First-principles data

crystal & symmetry & method & result \\
\hline
orthorhombic LiSr2US5 & Cmc21 & r2SCAN & U 6d orbital occupancy per atom 2.7; U 5f orbital occupancy per atom 2.8; band center ε_5f − E$_{VBM}$ of occupied U states -0.84 eV; S 3p orbital occupancy per atom 4.9; band center ε_3p − E$_{VBM}$ of occupied S states -1.69 eV \\
MgHfRhIr & No. 216 & r2SCAN & Hf 5d orbital occupancy per atom 3.0; occupied Hf 5d band center relative to the Fermi level -3.36 eV; Rh 4d orbital occupancy per atom 8.5; occupied Rh 4d band center relative to the Fermi level -3.04 eV; Ir 5d orbital occupancy per atom 8.2; occupied Ir 5d band center relative to the Fermi level -3.19 eV \\
C$_{11}$H$_{14}$O$_{3}$ & No. 1 & r2SCAN+rVV10 & C 2p orbital occupancy per atom 2.8; band center ε_2p − E$_{VBM}$ of occupied C states -4.54 eV; H 1s orbital occupancy per atom 0.7; band center ε_1s − E$_{VBM}$ of occupied H states -4.94 eV; O 2p orbital occupancy per atom 4.5; band center ε_2p − E$_{VBM}$ of occupied O states -3.49 eV \\
Sc$_{2}$CoSn$_{2}$ & No. 141 & r2SCAN & Sc 3d orbital occupancy per atom 2.0; occupied Sc 3d band center relative to the Fermi level -2.09 eV; Co 3d orbital occupancy per atom 8.0; occupied Co 3d band center relative to the Fermi level -2.04 eV; Sn 5s orbital occupancy per atom 1.4; occupied Sn 5s band center relative to the Fermi level -8.29 eV \\
BaZn$_{2}$Al$_{6}$ & No. 123 & r2SCAN & Ba 5p orbital occupancy per atom 5.9; occupied Ba 5p band center relative to the Fermi level -13.60 eV; Zn 3d orbital occupancy per atom 10; occupied Zn 3d band center relative to the Fermi level -7.71 eV; Al 3p orbital occupancy per atom 2.3; occupied Al 3p band center relative to the Fermi level -3.91 eV \\
TaNb3Ga2B2 & P3m1 & r2SCAN & Ga 4p orbital occupancy per atom 2.1; occupied Ga 4p band center relative to the Fermi level -2.55 eV; B 2p orbital occupancy per atom 2.4; occupied B 2p band center relative to the Fermi level -2.99 eV \\
Sc$_{2}$In & No. 189 & r2SCAN & Sc 3d orbital occupancy per atom 1.8; occupied Sc 3d band center relative to the Fermi level -1.16 eV; In 5s orbital occupancy per atom 1.3; occupied In 5s band center relative to the Fermi level -5.86 eV; In 5p orbital occupancy per atom 2.8; occupied In 5p band center relative to the Fermi level -1.96 eV \\
C$_{15}$H$_{18}$NOP & No. 4 & r2SCAN+rVV10 & O 2p orbital occupancy per atom 4.2; band center ε_2p − E$_{VBM}$ of occupied O states -4.92 eV; N 2p orbital occupancy per atom 3.8; band center ε_2p − E$_{VBM}$ of occupied N states -5.66 eV \\